Simulation summary

1. BiP in C2/m: r2SCAN+rVV10 first-neighbor distance r(P–P) 2.21 angstrom, distance between the nearest bismuth and phosphorus atoms 2.70 angstrom
2. CoFeAlO₄ in P4₁: r2SCAN+U distance between the nearest aluminum and oxygen atoms 1.79 angstrom, distance between the nearest iron and oxygen atoms 2.00 angstrom, distance between the nearest cobalt and oxygen atoms 2.07 angstrom
3. Zr₅Fe₂Au in I4/mcm: DFT (r2SCAN) distance between the nearest zirconium and iron atoms 2.68 angstrom, distance between the nearest zirconium and gold atoms 2.88 angstrom
4. Sc2MgIr in P4/mmm: DFT (r2SCAN) distance between the nearest scandium and iridium atoms 2.79 angstrom, distance between the nearest scandium and magnesium atoms 3.16 angstrom
5. Zr₄CoRh in I422: DFT (r2SCAN) distance between the nearest zirconium and cobalt atoms 2.76 angstrom, distance between the nearest zirconium and rhodium atoms 2.76 angstrom
6. La₂SnO in P4/nmm: r2SCAN+rVV10 distance between the nearest lanthanum and oxygen atoms 2.38 angstrom, distance between the nearest lanthanum and tin atoms 3.39 angstrom
7. K₃AgU₃S₈ in R-3m: r2SCAN+rVV10 distance between the nearest uranium and sulfur atoms 2.69 angstrom, distance between the nearest silver and sulfur atoms 2.84 angstrom, distance between the nearest potassium and sulfur atoms 3.14 angstrom
8. VCr₄Ir₅ in P4/mmm: DFT (r2SCAN) distance between the nearest vanadium and iridium atoms 2.63 angstrom, distance between the nearest chromium and iridium atoms 2.66 angstrom
9. ScRhO₃ in P2₁/c: DFT (r2SCAN) distance between the nearest rhodium and oxygen atoms 2.03 angstrom, distance between the nearest scandium and oxygen atoms 2.05 angstrom
10. SrPdGa₆ in P4/mmm: DFT (r2SCAN) first-neighbor distance r(Ga–Ga) 2.48 angstrom, distance between the nearest palladium and gallium atoms 2.58 angstrom, distance between the nearest strontium and gallium atoms 3.34 angstrom
11. ScAu2Ge in Cmcm: DFT (r2SCAN) distance between the nearest gold and germanium atoms 2.61 angstrom, distance between the nearest scandium and germanium atoms 2.95 angstrom
12. Mn₃Pt in P6₃/mmc: DFT (r2SCAN) first-neighbor distance r(Mn–Mn) 2.69 angstrom, distance between the nearest manganese and platinum atoms 2.73 angstrom
13. SrAg₂Ga₂ in I4/mmm: DFT (r2SCAN) distance between the nearest silver and gallium atoms 2.64 angstrom, distance between the nearest strontium and silver atoms 3.43 angstrom
14. K₃Pu(PO₄)₂ in P2₁/m: DFT (r2SCAN) distance between the nearest phosphorus and oxygen atoms 1.52 angstrom, distance between the nearest plutonium and oxygen atoms 2.36 angstrom, distance between the nearest potassium and oxygen atoms 2.64 angstrom
15. Sc₅Cu₄Au in P4/mmm: DFT (r2SCAN) distance between the nearest scandium and copper atoms 2.81 angstrom, distance between the nearest scandium and gold atoms 2.91 angstrom
16. La2Pd2Pt4P in I4/mmm: DFT (r2SCAN) distance between the nearest platinum and phosphorus atoms 2.35 angstrom, distance between the nearest palladium and phosphorus atoms 2.38 angstrom, distance between the nearest lanthanum and platinum atoms 3.10 angstrom
17. LiIn₂NpBr₆ in P2₁/c: r2SCAN+U distance between the nearest lithium and bromine atoms 2.75 angstrom, distance between the nearest neptunium and bromine atoms 2.90 angstrom, distance between the nearest indium and bromine atoms 3.28 angstrom
18. NiTeSe in Cm: r2SCAN+rVV10 distance between the nearest nickel and selenium atoms 2.41 angstrom, distance between the nearest nickel and tellurium atoms 2.52 angstrom
19. Fe₃Rh in P4/mmm: DFT (r2SCAN) first-neighbor distance r(Fe–Fe) 2.54 angstrom, distance between the nearest iron and rhodium atoms 2.54 angstrom
20. Li(NH₃)B₃H₈ in Cc: r2SCAN+rVV10 distance between the nearest nitrogen and hydrogen atoms 1.02 angstrom, distance between the nearest boron and hydrogen atoms 1.20 angstrom, distance between the nearest lithium and hydrogen atoms 1.86 angstrom
21. Zr8NbBi2 in C2/m: DFT (r2SCAN) distance between the nearest zirconium and niobium atoms 3.01 angstrom, first-neighbor distance r(Zr–Zr) 3.01 angstrom, distance between the nearest zirconium and bismuth atoms 3.02 angstrom
22. Sr2CaGeN in P4/mmm: r2SCAN+rVV10 distance between the nearest calcium and nitrogen atoms 2.36 angstrom, distance between the nearest strontium and nitrogen atoms 2.59 angstrom, distance between the nearest strontium and germanium atoms 3.50 angstrom
23. Rh2InSi in Pmmn: DFT (r2SCAN) distance between the nearest rhodium and silicon atoms 2.33 angstrom, distance between the nearest rhodium and indium atoms 2.79 angstrom
24. YPdSb₂ in P4/nmm: DFT (r2SCAN) distance between the nearest palladium and antimony atoms 2.69 angstrom, first-neighbor distance r(Sb–Sb) 3.13 angstrom, distance between the nearest yttrium and antimony atoms 3.25 angstrom
25. Cs3(HPO4)(H2PO4) in Cm: DFT (r2SCAN) distance between the nearest hydrogen and oxygen atoms 1.01 angstrom, distance between the nearest phosphorus and oxygen atoms 1.50 angstrom, distance between the nearest cesium and oxygen atoms 2.98 angstrom
26. Zn₂FeRh₃O₈ in R-3m: r2SCAN+U distance between the nearest zinc and oxygen atoms 1.97 angstrom, distance between the nearest iron and oxygen atoms 2.03 angstrom, distance between the nearest rhodium and oxygen atoms 2.05 angstrom
27. Zr₅ZnSb₉ in P4/n: DFT (r2SCAN) distance between the nearest zinc and antimony atoms 2.68 angstrom, distance between the nearest zirconium and antimony atoms 2.99 angstrom
28. C₆H₁₆I₂N₂Pt in C2/c: r2SCAN+rVV10 distance between the nearest hydrogen and carbon atoms 1.09 angstrom, distance between the nearest nitrogen and carbon atoms 1.48 angstrom, distance between the nearest nitrogen and platinum atoms 2.12 angstrom, distance between the nearest platinum and iodine atoms 2.61 angstrom
29. NaZr2(AsO4)3 in R-3c: DFT (r2SCAN) distance between the nearest arsenic and oxygen atoms 1.68 angstrom, distance between the nearest zirconium and oxygen atoms 2.05 angstrom, distance between the nearest sodium and oxygen atoms 2.49 angstrom
30. Tm5Pt4 in Pnma: DFT (r2SCAN) distance between the nearest thulium and platinum atoms 2.76 angstrom, first-neighbor distance r(Pt–Pt) 2.77 angstrom
31. Li₂Sc(HPO₄)(PO₄) in P2₁: DFT (r2SCAN) distance between the nearest hydrogen and oxygen atoms 1.04 angstrom, distance between the nearest phosphorus and oxygen atoms 1.52 angstrom, distance between the nearest lithium and oxygen atoms 1.94 angstrom, distance between the nearest scandium and oxygen atoms 2.05 angstrom
32. PuSi2 in I41/amd: DFT (r2SCAN) first-neighbor distance r(Si–Si) 2.32 angstrom, distance between the nearest plutonium and silicon atoms 3.08 angstrom